Simulation summary

r²SCAN+rVV10 predicts that the etch step (*CH2)SiF3 + HF(g) + NH3(g) → *CH3 + NH3(g) + SiF4(g) (HF breaking the last Si-C back bond, with NH3 as the proton's relay) on α-cristobalite SiO2(101) with 4.9 single silanols per nm² (1.63 nm² cell) has a bond length d_C–H in the product for the bond formed in the reaction of 1.09 Å.